{"formula": "Y5NiAu4", "sg": "P4/mmm", "case": "(101) surface, 13.8 Å film", "xc": "AM05", "remark": "doubtful: it includes the strain energy of another functional's geometry", "surface energy [J/m2]": 1.4}
{"formula": "B2 TiRu", "sg": "Pm-3m, cubic", "case": "Sn on the Ti site, site fraction 1/16", "xc": "DFT (r2SCAN)", "substitution energy [eV]": 1.0}